Q: What does GLLB-SC give for demicheleite-(Br) (BiSBr) (biaxially strained by +3% in the (100) plane)?
A: The electron effective mass is 0.54 electron masses.

Task: estimate the LAK result for ordered Sn₀.₂₅Ge₀.₇₅Se (Pm).
Answer: hole mass (harmonic mean over directions) 0.341 m_e

Task: estimate the PBEsol result for Si₂Sb₂O (Cmc2₁).
Answer: density 4.503 g/cm³, mean distance to the nearest neighbour 2.045 Å, lattice constant a 11.14 Å, lattice constant b 6.530 Å, lattice constant c 6.399 Å and mean distance from the Sb site to its 3 nearest neighbours 2.608 Å

Task: estimate the LDA result for Ag.
Answer: elastic constant C44 57.58 GPa
Experimentally, Ag (Fm-3m) has a C44 of 46 GPa (single crystal, 300 K).

Task: estimate the rev-vdW-DF2 result for Mo2S2SeTe (P3m1) (-3% biaxial strain in the (0001) plane).
Answer: volume 19.4 Å³ per atom

Q: What does PBE give for cubic BN (under 1.5 GPa pressure)?
A: The static dielectric constant is 6.9.
When BN (cubic, F-43m) at ambient pressure is measured, the static permittivity is 7.1 (300 K, IR reflectivity).

Q: What does PBE+U give for Eu₂Pd₂Sn (P4/mbm)?
A: The lattice constant a is 7.637 Å and the lattice constant c is 4.298 Å.

Task: estimate the r2SCAN result for ordered FeSe₀.₂₅Te₀.₇₅ (P6̄m2).
Answer: density of states within about 0.2 eV of the Fermi level 0.766 states/eV per atom, spin polarisation near the Fermi level -42.47 % and largest spin moment on one atom 2.579 μB

Task: estimate the PET-OMat-S (machine-learned potential) result for MoReS₃Te (P3m1) (remark: doubtful: it includes the strain energy of another functional's geometry).
Answer: formation energy -0.37 eV per atom

Q: What does PBEsol give for Ga₅AlAs₅Bi (P3m1)?
A: The computed band gap is 0.00 eV.

Task: estimate the r2SCAN result for ZrGe2SiO8 (Amm2).
Answer: formation energy -2.38 eV per atom

Task: estimate the r2SCAN+D3(BJ) result for B₂NP (Amm2).
Answer: density 2.207 g/cm³, mean distance to the nearest neighbour 1.577 Å, lattice constant a 7.053 Å, lattice constant b 2.831 Å, lattice constant c 15.06 Å and mean distance from the P site to its 3 nearest neighbours 1.785 Å

Q: What does SCAN give for Ga₂NP (P4̄m2) (under uniaxial strain of -2.4% in the [100] direction)?
A: The energy relative to the unstrained cell is 4.337 meV/atom and the uniaxial stress, positive in tension is -4.156 GPa.

Q: What does MACE-MPA-0 (machine-learned potential) give for CuVTeSe (Pmm2) (remark: doubtful: it relaxed to a cell whose proportions differ from the given one's by over 8%)?
A: The lowest optical phonon at the zone centre (negative if imaginary) is 44.72 cm⁻¹.

Task: estimate the PBEsol result for L11 NiCu.
Answer: formation energy 0.01 eV per atom

Task: estimate the MS2 result for ZrHf₂SiO₈ (P2).
Answer: volume 10.8 Å³ per atom

Q: What does PBEsol give for a sheet of MgPbO2 (-1.5% biaxial strain in its plane) (remark: doubtful)?
A: The ionization energy is 4.14 eV.

Q: What does revPBE give for YAlN₂ (P3m1)?
A: The hole mass (harmonic mean over directions) is 2.020 m_e, the shear modulus (Hill average) is 44.07 GPa, the Young's modulus (Hill average) is 118.6 GPa, the elastic constant C11 is 190.8 GPa and the elastic constant C12 is 83.60 GPa.

Task: estimate the LAK result for L10 FeNi (P4/mmm).
Answer: magnetic moment 1.84 μB per atom
In the lab, Fe0.5Ni0.5 (alloy, Fm-3m) shows a saturation moment per atom of 1.56 μB (single crystal, 300 K, disordered, volume magnetization).

Task: estimate the PBE result for TiMo2 (Fmmm).
Answer: density of states within about 0.2 eV of the Fermi level 1.063 states/eV per atom and mean Fermi velocity 4.490 10⁵ m/s

Q: What does r2SCAN give for NaMn₂InTe₄ (I4̄2m) (under uniaxial strain of +4.5% in the [110] direction)?
A: The magnetic moment is 0.00 μB per atom.

Task: estimate the PBE result for Hf₆ZrC₇ (R3̄m).
Answer: density of states within about 0.4 eV of the Fermi level 0.151 states/eV per atom

Task: estimate the PBE result for magnesite (MgCO3) (R-3c) (+1.2% uniaxial strain along [11-20]).
Answer: lattice constant a 4.689 Å, lattice constant c 15.13 Å, density 2.895 g/cm³, mean distance to the nearest neighbour 1.463 Å, shortest distance from Mg to its first shell of neighbours 2.122 Å and longest distance from Mg to its first shell of neighbours 2.144 Å
Measurements on unstrained MgCO3 (magnesite, R-3c) find a = 4.62, c = 14.99 Å and a density of 3.05 g/cm³ (approximate specific gravity of mineral).

Task: estimate the PBE result for willemite-II Si₃N₄ (I4̄3d) (uniaxial ε_[001] = +2%, ε⊥ = 0).
Answer: computed smallest direct gap 4.125 eV
When unstrained Si3N4 (c (cubic), Fd-3m) is measured, the band gap is 4.8 eV.